DFT results

With HSE06 on r2SCAN+rVV10 geometries, we obtain for polar orthorhombic (Pca21) ZrO2 with Sc on 6.25% of the cation sites and compensating vacancies on 1.56% of the O sites ((001) film at 0% biaxial strain, one quasi-random Zr30Sc2O63 cell, lowest unconstrained path found for polarization reversal in 32 formula units) a calculated VBM–CBM gap (at the transition state) of 5.14 eV. With DFT (LDA), we obtain for polar orthorhombic (Pca21) ZrO2 with Sn on 12.5% of the cation sites (stress-free, one quasi-random Zr28Sn4O64 cell) (remark: not checked against measurements) a calculated VBM–CBM gap (counting any defect levels) of 3.58 eV. With HSE06 on r2SCAN+rVV10 geometries, we obtain for Gd–Si co-doped polar o-phase HfO2 (Pca2_1) with Gd on 6.25% and Si on 3.12% of cation sites, compensated by vacancies on 1.56% of O sites (stress-free, one quasi-random Hf29Gd2SiO63 cell, uniform polarization reversal with oxygen crossing the cation planes, through Pbcm) (remark: 4f levels left out) a calculated VBM–CBM gap (at the transition state) of 5.31 eV. With HSE06 on r2SCAN+rVV10 geometries, we obtain for polar orthorhombic (Pca21) HfO2 with Si on 3.12% of the cation sites and uncompensated vacancies on 3.12% of the O sites (stress-free, one quasi-random Hf31SiO62 cell, uniform polarization reversal with oxygen crossing the cation planes, through Pbcm) a calculated VBM–CBM gap (at the transition state) of 2.15 eV. With DFT-r2SCAN, we obtain for tetragonal (P42/nmc) HfO2 with Sc on 6.25% of the cation sites and Ta on 6.25% of the cation sites (stress-free, one quasi-random Hf28Sc2Ta2O64 cell) (remark: not checked against measurements; the tetragonal cell has distorted in this method) a calculated VBM–CBM gap (counting any defect levels) of 4.39 eV. With DFT-PBEsol, we obtain for tetragonal (P42/nmc) HfO2 with N on 3.12% of the anion sites and compensating vacancies on 1.56% of the O sites (clamped to the polar phase's (111) plane at 0% biaxial strain, in its own lowest orientation, Hf32O61N2 cell) (remark: not checked against measurements; the tetragonal cell is distorted, and is tetragonal only on average) a calculated VBM–CBM gap (counting any defect levels) of 3.94 eV. Calculations on sphalerite-type Al0.75Sc0.25N with La occupying 12.5% of the cation sublattice (stress-free, one quasi-random Al30Sc12La6N48 cell) with HSE06 on r2SCAN+rVV10 geometries (remark: this method missed its lab check) yield a calculated VBM–CBM gap (counting any defect levels) of 3.34 eV. Calculations on perovskite BaTiO3 with 1 Hf for Ti in 8 formula units (stress-free, space group R3m) with HSE06 on r2SCAN+rVV10 geometries (remark: not checked against measurements) yield a calculated VBM–CBM gap of 3.99 eV. Calculations on the WSSe/WSe2 bilayer (AbA CaC stacking, top layer ordered Se-W-S from the interface outward) (sites lettered from the bottom, anions in capitals, strained to a common lattice) with rev-vdW-DF2 with spin-orbit coupling (remark: not checked against measurements) yield a calculated VBM–CBM gap of 1.11 eV. With HSE06 on r2SCAN+rVV10 geometries, we obtain for wurtzite GaN with Ca on 12.5% of the cation sites and Ti on 12.5% of the cation sites (stress-free, one quasi-random Ga36Ca6Ti6N48 cell, uniform polarization reversal through the layered hexagonal structure) a calculated VBM–CBM gap (at the transition state) of 2.52 eV. With DFT-PBEsol, we obtain for wurtzite-type GaN with lutetium substituted on 33.3% of the cation sites ((0001) film at -1% biaxial strain, one quasi-random Ga32Lu16N48 cell) (remark: the same calculation in HSE06 missed its lab check) a calculated VBM–CBM gap (counting any defect levels) of 2.08 eV. Calculations on the antipolar Pbca phase of Hf0.5Zr0.5O2 with 12.5% of the cations replaced by Y, another 6.25% by Ce and 3.12% of the O atoms removed for charge compensation (stress-free, one quasi-random Hf13Zr13Y4Ce2O62 cell) with HSE06 on r2SCAN+rVV10 geometries (remark: not checked against measurements) yield a calculated VBM–CBM gap (counting any defect levels) of 3.30 eV.